Crystal	Space group	Theory	Density of electronic states at ε_F [per eV per atom]
Mg₂Pd₃Au₃	Pmmm	DFT-r2SCAN	0.19
Sc4RuRh3	Pmmm	DFT-r2SCAN	0.30
WMn₂B	Cmcm	DFT-r2SCAN	0.47
WSe2	C2/m	r²SCAN+rVV10	0.13
La₈SnGe₅	I-4	DFT-r2SCAN	0.026
BaFe₂GeN₂	P2₁/m	DFT-r2SCAN	0.25
K₂BaAcF₈	I-4m2	DFT-r2SCAN	1.30
Y₄Fe₇Ge₆	Im-3m	DFT-r2SCAN	0.57
YHfPd2	P4/mmm	DFT-r2SCAN	0.82
Sc₄Sb₂AsS	P2/m	DFT-r2SCAN	0.29
LuRu₃B₂	P6/mmm	DFT-r2SCAN	0.59
Cs4Au3	I-43d	DFT-r2SCAN	1.10
Mg₄HfPt₁₅	P4/mmm	DFT-r2SCAN	0.81
BaRuSi	Cmcm	r²SCAN+rVV10	0.58
Y₂Pd	Pnma	DFT-r2SCAN	1.07
MgIrIn₄	I4/mcm	DFT-r2SCAN	0.40
PdAgZn₆	P-6m2	DFT-r2SCAN	0.26
Zr₃RuGa₃Ge₂	P-62m	DFT-r2SCAN	0.59
Hf₄PdGa₃	Pmm2	DFT-r2SCAN	0.58
Zr₂Co₂Ni	C2/c	DFT-r2SCAN	0.84
CdPdBr5	C2/c	r²SCAN+rVV10	0.081
Sr3Cu2Sb4	C2/m	r²SCAN+rVV10	0.011
Ba2IrZn2	C2/m	DFT-r2SCAN	0.52
RuAuSb₆	C2/m	r²SCAN+rVV10	0.44
Cr3Ni2N	P4132	DFT-r2SCAN	0.66
MgCoSn₄	P4/mmm	DFT-r2SCAN	0.50
calcium dodecaboride	Fm-3m	DFT-r2SCAN	0.013
Ti₂GeN	R-3m	DFT-r2SCAN	0.55
Fe₃Co	R-3m	DFT-r2SCAN	0.32
La₂Pd₄CuSn₃	P-4m2	DFT-r2SCAN	0.57
Eu₂NiPdGa₄	Amm2	DFT-r2SCAN	0.68
Sc₃MgIr₂	P4/mmm	DFT-r2SCAN	0.37